First-principles data

Q: What does DFT-PBEsol give for As on Ga's site in α-Ga2O3 (R-3c) (neutral)?
A: The interatomic separation r(As-O) for the 3 O atoms closest to As is 2.06 Å, the longitudinal force constant ΦL(As–O) for the 3 O atoms nearest to As is 2.1 eV/Å², the distance from As to each of its 4th through 6th closest O neighbors is 2.16 Å and the bond-stretching force constant k between As and its 4th through 6th closest O atoms is 0.9 eV/Å².

Q: What does DFT-PBEsol give for an As atom occupying a Zn lattice site in GaInZnO4 (R3m, #160) (ordered host, defect in charge state +1) (remark: its small supercell probably lowers the symmetry; rough, as it relaxed to another structure than r2SCAN's; that move may be an artifact of one k-point)?
A: The 4th shortest As–O interatomic distance is 2.27 Å, the As–O stretching force constant for the 4th nearest O atom is 1.1 eV/Å², the 5th shortest As–O interatomic distance is 2.37 Å and the As–O stretching force constant for the 5th nearest O atom is -1.3 eV/Å².